DFT results

Task: estimate the r2SCAN result for AgCd2AlTe4 (space group I-42m) (under an applied pressure of 4.5 GPa).
Answer: change in volume -8.149 %

Task: estimate the r2SCAN result for AlBP2 (space group P-4m2) (under an applied pressure of 12 GPa).
Answer: change in volume -8.305 %